First-principles data

r2SCAN+rVV10 gives the cubic Ir (111)/cubic ZrMo2 (111) interface a separation work of 6.08 J/m^2, a minimum distance across the interface d_min of 2.67 Å and a CPD of 0.91 eV.